First-principles data

| formula | symmetry | system | method | result | observed |
|---|---|---|---|---|---|
| Ca1 Cl3 In1 | Cmcm | zinc replacing indium (Zn_In), substitution level 1/6 | DD-RSH-CAM | theoretical widest gap in the density of states around EF 3.019 eV; theoretical E_gap (HOMO-LUMO) 3.019 eV; total magnetic moment per cell 1 μB; maximum site-projected spin moment 0.390 μB | - |
| ordered Mg0.25Hg0.75Te | Pmn2_1 | neutral vacancy on the tellurium sublattice (V_Te) (site 2 of 3), 32-site supercell | HISS | theoretical widest gap in the density of states around EF 1.523 eV; theoretical E_gap (HOMO-LUMO) 1.523 eV | - |
| Cd1 Te6 Zn5 | R3 | aluminum replacing zinc (Al_Zn) (site 3 of 3), substitution level 1/20 | r2SCAN | theoretical widest gap in the density of states around EF 1.633 eV; theoretical E_gap (HOMO-LUMO) 0.000 eV | - |
| CdI2-type NiO2 | - | cadmium replacing nickel (Cd_Ni), 5.56% Cd substitution | PBE0 | theoretical widest gap in the density of states around EF 2.130 eV; theoretical E_gap (HOMO-LUMO) 2.130 eV; total magnetic moment per cell 2 μB; maximum site-projected spin moment 0.329 μB | - |
| Hf1 N4 O6 Ti5 | Cm | phosphorus replacing nitrogen (P_N) (site 1 of 4), substitution level 1/12 | HSE06 | theoretical widest gap in the density of states around EF 2.166 eV; theoretical E_gap (HOMO-LUMO) 2.166 eV | - |
| beta-BeO | - | selenium replacing beryllium (Se_Be), 3.12% Se substitution | HSE06 | theoretical widest gap in the density of states around EF 3.571 eV; theoretical E_gap (HOMO-LUMO) 3.571 eV | undoped BeO (P63mc): band gap = 10.6 eV |
| Hf2 O9 Pb3 Ti1 | P3m1 | neutral antisite titanium on the hafnium sublattice (Ti_Hf) (site 1 of 2), 30-site supercell | DSH | theoretical widest gap in the density of states around EF 4.502 eV; theoretical E_gap (HOMO-LUMO) 4.502 eV | - |
| S5 Se1 Zn6 | C2 | neutral vacancy on the sulfur sublattice (V_S) (site 3 of 3), 36-site supercell | HSE06 | theoretical widest gap in the density of states around EF 2.774 eV; theoretical E_gap (HOMO-LUMO) 2.774 eV | - |